First-principles data

* interfacial Ru at coincident Ir(111)/w-AlN(000-1) (N-terminated), substituting on the most compressed Ir site, one solute atom per 0.77 nm², matched at 4:3 surface cells, rotated by 30°, AlN strained by 1% and 1%: DFT (r2SCAN) (remark: not checked against measurements; an idealized interface, with no sites tried inside the AlN) impurity segregation energy with respect to the substitutional position in bulk Ir (negative = attractive) 0.05 eV
* Ti at the Ir/TiN coincidence phase boundary with (111) planes facing each other and N-terminated TiN, one solute atom per 1.02 nm², matched at 16:13 surface cells, rotated by 13.9°, TiN strained by 0.8% and 0.8%: DFT (r2SCAN) (remark: not checked against measurements; an idealized interface, with no sites tried inside the TiN) E_seg at the most favorable segregation site, relative to a substitutional site in bulk Ir (negative if bound) -1.37 eV
* Si segregant at the Al-terminated Ir(111)/α-Al2O3(0001) coincidence interface, substituting on the most open Ir site, one solute atom per 0.77 nm², matched at 3:1 surface cells, rotated by 30°, Al2O3 strained by -1.1% and -1.1%: DFT (r2SCAN) (remark: not checked against measurements; an idealized interface, with no sites tried inside the Al2O3; the cell's two interfaces act on each other across the thin layer) impurity segregation energy with respect to the substitutional position in bulk Ir (negative = attractive) -0.50 eV
* Cr at the Σ5 (310)[001] symmetric tilt grain boundary in fcc Ir, substituting for Ir 1.8 Å from the boundary plane, one solute atom per 0.94 nm²: DFT (r2SCAN) (remark: this method missed its lab check) impurity segregation energy with respect to the substitutional position in bulk Ir (negative = attractive) 0.16 eV
* interfacial Zn in the Ir(111)/Ta-TaN(0001) coincidence interface (Ta-terminated TaN, WC structure type), one solute atom per 1.02 nm², matched at 16:13 surface cells, rotated by 13.9°, TaN strained by 2.7% and 2.7%: DFT-PBEsol (remark: not checked against measurements; an idealized interface, with no sites tried inside the TaN) E_seg at the most favorable segregation site, relative to a substitutional site in bulk Ir (negative if bound) -0.24 eV
* Ir(111)/bcc Ta(110) CSL heterointerface containing Co, substituting on the most compressed Ir site, one solute atom per 0.77 nm², matched at 6:5 surface cells, rotated by 19.5°, Ta strained by 0.8% and -1.3%: DFT (r2SCAN) (remark: not checked against measurements; an idealized interface, with no sites tried inside the Ta) impurity segregation energy with respect to the substitutional position in bulk Ir (negative = attractive) -0.05 eV